First-principles data

| compound | space group | case | method | remark | result |
|---|---|---|---|---|---|
| pyridine adsorbed on bare monoclinic HfO2(-111) | - | coverage 0.76 per nm², intact | ωB97M-V//r2SCAN+rVV10 | - | E$_{ad}$ (negative values indicate attraction to the surface) -1.55 eV |
| CH$_{3}$CH$_{2}$OH···SiF(OSiH$_{3}$)$_{3}$ reactant complex on the gas-phase pathway to HF + Si(OSiH$_{3}$)$_{3}$(OCH$_{2}$CH$_{3}$) | - | singlet; second reactant: a molecular model of a fluoride; surface modeled: silica | ωB97X-D3(BJ) | - | r_H–O (bond cleaved in the reaction) 0.97 Å; bond order (Mayer) of the H–O bond broken on going from reactants to products 0.96; r_Si–F (bond cleaved in the reaction) 1.60 Å; bond order (Mayer) of the Si–F bond broken on going from reactants to products 1.11; H–F separation for the bond created by the reaction 2.30 Å; H-F Mayer bond order (bond formed by the reaction) 0.00 |
| wurtzite-structure Al$_{0.67}$Sc$_{0.33}$N with 8.33% of its cation sites occupied by B | - | (0001) film at +2% biaxial strain, one quasi-random Al28Sc16B4N48 cell, single domain | LDA | the same calculation in r2SCAN+rVV10 missed its lab check | effective d$_{33}$ of a film clamped by its substrate, along the film normal 25.55 pm/V |
| loss of one H atom from adsorbed NH$_{3}$ to the Mo(110) surface, leaving NH$_{2}$* and H*, at a C$_{6}$H$_{6}$ precoverage of 1.1 per nm² | - | 1.75 nm² cell | harmonic transition-state theory on RPBE//rev-vdW-DF2 | - | log10 of the forward rate constant in s⁻¹ at 200 °C 3.9; log10 of the forward rate constant in s⁻¹ at 300 °C 5.3; log10 of the forward rate constant in s⁻¹ at 400 °C 6.4; log10 k$_{b}$ (s⁻¹ per site, unit coverages) at 300 °C -0.8 |
| Cu on Ti's site in amorphous TiSi | - | mean over sites | PBEsol on r2SCAN geometries | not checked against measurements; a learned potential made the glass; other atoms move most in some hops; sites were chosen for an easy hop of the host's atom | migration barrier into a neighboring Ti vacancy 0.16 eV |
| transformation of surface-bound Mo(NH$_{2}$)F$_{5}$ into surface-bound Mo(HF)(NH)F$_{4}$ on the Mo/N-terminated (001) facet of β-phase Mo$_{2}$N | - | - | optB88-vdW//rev-vdW-DF2 | this method puts whole depositions too far uphill; a bond is so stretched that an adsorbate may be little more than its pieces | reaction energy with each species adsorbed separately 1.20 eV |
| the gas-phase ion-pair formation e⁻ + Sn(dmamp) → Sn⁻ + dmamp⁺ (rearranged) + e⁻ | - | dmamp: 1-dimethylamino-2-methyl-2-propoxo | r2SCAN-D4//ωB97X-D3(BJ) | not checked against measurements | thermochemical reaction threshold ΔE(0 K) 7.18 eV |
| (001) SnF$_{4}$ surface | - | reaction Sn(hfac)* + F* + Hhfac(g) → Sn(hfac)2* + HF(g) at a top Sn atom (originally bonded to 6 F), 1.65 nm² cell | RPBE//r2SCAN+rVV10 | not checked against measurements | reaction energy of ligand uptake 0.53 eV |
| gaseous PdOBr | - | name: bromooxopalladium | B2GP-PLYP-D3(BJ)//ωB97X-D3(BJ) | not checked against measurements | vertical ionization energy 10.18 eV; electron affinity (vertical) 3.63 eV; AEA 3.70 eV; anion vertical electron detachment energy (VEDE) 3.83 eV |
| process MoH$_{2}$Cl$_{2}$(g) + e⁻ → MoH$_{2}$Cl(g) + Cl⁺(g) + 2e⁻ | - | - | r2SCAN-D4//ωB97X-D3(BJ) | not checked against measurements | thermochemical reaction threshold ΔE(0 K) 17.13 eV |
| amorphous indium gallium zinc oxide with an atomic ratio of In:Ga:Zn = 2:3:1 | - | Ga atom (bonded to 5 O; 3.30 Å from the defect) at interstitial H (charge -1; as a hydroxyl; nearest metals Zn at 2.5 Å, Ga at 2.6 Å, In at 2.8 Å, In at 2.9 Å and In at 3.0 Å) | HSE06 on r2SCAN geometries | such values missed their lab check; a learned potential made the glass; metals trap two of the electrons, and in HSE06 such forms are almost never as stable as charge +1; includes a lasting rearrangement of the glass | ⁷¹Ga quadrupole coupling constant (C_Q) 17.7 MHz |
| step in which adsorbed RhF$_{2}$ and adsorbed H react to give adsorbed RhF and adsorbed HF on Rh(111) | - | - | r2SCAN+rVV10//rev-vdW-DF2 | the same calculation in rev-vdW-DF2 missed its lab check; the saddle is only one stage's, and another may be higher; DFT didn't follow the whole path; the slab's lower magnetic state isn't used | activation barrier with respect to the separately adsorbed reactants 1.09 eV |
| gas-phase reaction Zn(nBu)Cl → ZnCl + nBu | - | - | ωB97M(2)//PBE0-D3(BJ) | the same calculation in ωB97M-V missed its lab check | ΔH$_{diss}$(298 K) of the bond 300.9 kJ/mol |
| clean TiSi$_{2}$(001) with the C54 structure | - | reaction [C5H4N]* + MoO2Cl2 → Cl* + [C5H4N]MoO2Cl* at a full inhibitor layer of pyridine (bound by pyridine → C5H4N* + H*; 3.8 per nm²), 1.57 nm² cell, gas at 10 Pa | transition-state theory on optB88-vdW//r2SCAN+rVV10 | not checked against measurements; from a constrained structure, not a true saddle; the adsorbed precursor is ionized, so this holds only at about one per cell; the slab has a lower form; with estimated vibrations | decadic logarithm of the rate coefficient in s⁻¹ for reaction out of the adsorbed state at 400 °C 2.9 |
| gas-phase dissociation Mo(CO)4(SMe2) → Mo(CO)3(SMe2) + CO | - | - | PBE0-D3(BJ)//ωB97X-D3(BJ) | not checked against measurements | 0 K bond dissociation energy 1.75 eV |
| diamond (carbon) | - | Be$_{\mathrm{C}}$-O$_{\mathrm{C}}$ complex, charge -2, Cs symmetry, atom: the defect's Be, with 1 O and 3 C as neighbours | PBEsol at r2SCAN's lattice | - | largest wavenumber from the one-atom partial Hessian (rest of the lattice frozen) 989 cm^-1 |
| gas-phase reaction [HfH4]2 → 2 HfH4 | - | - | a collision-limit estimate on ωB97M-V//PBE0-D3(BJ) | not checked against measurements | log10 of an upper bound on the high-pressure rate constant in s⁻¹ at 200 °C -0.9; log10 of an upper bound on the high-pressure rate constant in s⁻¹ at 300 °C 2.0; log10 of an upper bound on the high-pressure rate constant in s⁻¹ at 400 °C 4.0 |
| *C$_{2}$H$_{2}$ → *CHC + *H on t-MoSi$_{2}$(112) (tetragonal phase, Si-terminated) | - | - | rev-vdW-DF2 | this method missed its lab check | E$_{TS}$ − E$_{IS}$, with the adsorbed reactant as initial state 0.97 eV; apparent activation barrier, referenced to the gas-phase reactant -1.35 eV |
| elementary step CH$_{3}$CO* + * → CH$_{3}$C* + O* on Ru(10$\bar{1}$5) | - | - | harmonic transition-state theory on r2SCAN+rVV10//rev-vdW-DF2 | the same calculation in rev-vdW-DF2 missed its lab check on barriers | log10 of the forward rate constant in s⁻¹ at 200 °C 7.3; log10 of the forward rate constant in s⁻¹ at 300 °C 8.2; log10 of the forward rate constant in s⁻¹ at 400 °C 8.9; log10 k$_{b}$ (s⁻¹ per site, unit coverages) at 300 °C -1.8 |
| gas-phase dissociative electron attachment e⁻ + Si(nBu)F3 → SiF3⁻ + nBu | - | - | ωB97M-V//ωB97X-D3(BJ) | not checked against measurements | thermochemical reaction threshold ΔE(0 K) 1.74 eV |
| alpha-quartz SiO2 | P3221 | P on O's site, net spin 1 μB at charge +2 and 2 μB at charge +1, in a metastable form at charge +2 | r²SCAN | it has rearranged away from the named sites; the spin is unsure; this method missed its lab check | (2+/+) CTL above the VBM 0.64 eV; (2+/+) CTL below the CBM 5.97 eV |
| bare RuAl(110) | - | F atom (bonded to Ta; F-Ta 1.88 Å) of intact adsorbed TaF5, coverage 1.00 per nm² | r2SCAN ΔSCF on r2SCAN+rVV10 geometries | its lab check passed, but had no case like this; a charge-transfer final state, so the main line may lie higher | E$_{B}$(F 1s) (E$_{F}$ = 0, calibrated to one experimental line) 684.01 eV |
| wurtzite GaN doped with Ca on 12.5% of cation sites and charge-compensated by vacancies on 4.17% of the N sites | - | stress-free, one quasi-random Ga42Ca6N46 cell | r²SCAN | the same calculation in r2SCAN+rVV10 missed its lab check; the gap is narrow, which makes responses unsure | electronic dielectric constant in the basal plane 6.21; electronic dielectric constant along [0001] 6.33 |
| amorphous InGaZnO4 | - | O atom (neighbours Zn at 2.02 Å (which has 4 O), In at 2.11 Å (5 O), In at 2.12 Å (5 O), In at 2.27 Å (5 O); 2.54 Å from the defect) at an O vacancy (charge +2; the missing O was bonded to 3 In; nearest metals In at 2.1 Å, In at 2.2 Å, In at 2.2 Å, Zn at 3.0 Å and In at 3.2 Å) | r2SCAN ΔSCF | not checked against measurements; a learned potential made the glass; without the cell's charged background, about 0.2 eV higher per unit of positive charge | ΔBE(O 1s) relative to the O mean in the defect-free film 0.33 eV |
| an isolated pair of neutral Mo and I atoms | - | lowest electronic state found, relative to the separate atoms | scalar-relativistic Hartree-Fock | not checked against measurements | interatomic potential at 0.8 Å 646.5 eV; interatomic potential at 0.9 Å 414.0 eV; interatomic potential at 1 Å 274.8 eV; interatomic potential at 1.1 Å 185.9 eV; interatomic potential at 1.2 Å 127.2 eV; interatomic potential at 1.3 Å 87.86 eV |
| gas-phase reaction Nb(NEtMe)5 → NbH(NEtMe)4 + MeN=CHMe | - | - | transition-state theory on ωB97M(2)//PBE0-D3(BJ) | not checked against measurements | log10 of the HPL rate constant k∞ in s⁻¹ at 200 °C -2.5; log10 of the HPL rate constant k∞ in s⁻¹ at 300 °C 0.2; log10 of the HPL rate constant k∞ in s⁻¹ at 400 °C 2.2 |
| aqueous cleavage of the Si-O bond of SiF3-OSi(OH)3 (a cluster model of SiO2) by water (helped by NH4⁺) | - | 3 further explicit waters, etchant at 1 mol/L, associative path | r2SCAN-D4/SMD//B3LYP-D4 | this method missed its lab check | Gibbs energy change ΔG for forming the prereaction complex from the separated reactants at 25 °C 11.9 kJ/mol; G(TS1) − G(separated reactants) for Si–O formation at 25 °C 23.4 kJ/mol; free energy of intermediate 1 (adduct) at 25 °C with respect to the separated reactants 10.5 kJ/mol; ΔG of TS2 vs. separated reactants (H transfer, 25 °C) 9.0 kJ/mol; ΔG of the second intermediate vs. separated reactants (adduct, 25 °C) 2.0 kJ/mol; Gibbs free energy change at 25 °C from the isolated reactants to the third transition state (transfer of hydrogen) 22.5 kJ/mol |
| SiH$_{3}$I (solid) | - | molecular crystal, space group P21/c, 4 formula units per primitive cell | rev-vdW-DF2 | - | mean distance between bonded silicon and iodine atoms 2.498 Å; closest intermolecular I···Si contact 3.72 Å; closest intermolecular I···H contact 3.06 Å; minimum intermolecular Si–Si distance 4.24 Å |
| the reaction Al(CH3CH(CH2)CH3)3* → Al(CH3CH(CH2)CH3)2* + CH3CH(CH2)CH3* on Al/Ni-terminated NiAl(110) precovered with 12.2 Al per nm² | - | 1.64 nm² cell | harmonic transition-state theory on r2SCAN+rVV10//rev-vdW-DF2 | the same calculation in rev-vdW-DF2 missed its lab check on clean surfaces' barriers; may be too fast, as any rise to the separated fragments isn't counted | log10 of the forward rate constant in s⁻¹ at 200 °C 12.5; log10 of the forward rate constant in s⁻¹ at 300 °C 12.5; log10 of the forward rate constant in s⁻¹ at 400 °C 12.6; log10 of the reactive sticking coefficient at 300 °C 0.0 |
| gas-phase dissociative electron attachment e⁻ + AlCl2(dmae) → AlCl2 + dmae⁻ | - | dmae: 2-dimethylaminoethoxo | ωB97M-V//ωB97X-D3(BJ) | not checked against measurements | thermochemical reaction threshold ΔE(0 K) 4.46 eV |
| gaseous YFCl2 | - | name: dichlorofluoroyttrium | PBE0-D3(BJ)//ωB97X-D3(BJ) | not checked against measurements | vertical ionization energy 11.12 eV; adiabatic ionisation potential (AIP) 10.33 eV; electron affinity (vertical) 1.28 eV; AEA 1.38 eV; anion vertical electron detachment energy (VEDE) 1.59 eV |
| amorphous indium gallium zinc oxide with an atomic ratio of In:Ga:Zn = 1:1:2 | - | O vacancy (charge +2) | r²SCAN | not checked against measurements; a learned potential made the glass; without the cell's charged background, about 0.2 eV higher per unit of positive charge; with the core hole its sign may differ; some sites aren't minima in HSE06; most sites include a lasting rearrangement of the glass | initial-state O 1s core-level shift (CLS) in binding energy versus the same atoms in the pristine host, averaged first over O within a 4 Å radius of the defect and then over 19 defect sites 0.21 eV; defect-induced change in the average initial-state 1s binding energy of the same oxygen atoms within 4 Å of the defect (minimum across 19 sites) -0.36 eV; O 1s core-level shift ΔE$_{B}$ in the initial-state approximation, averaged over all O within 4 Å of the defect and referenced to those atoms without the defect (highest value among 19 sites) 0.39 eV |